{"formula": "Ge3Si3N8", "sg": "C2", "case": "+2.4% biaxial strain in the (010) plane, other dimensions held", "xc": "PBE+D3(BJ)", "remark": "doubtful", "harmonic mean of the directional hole effective masses [m_0]": 1.408}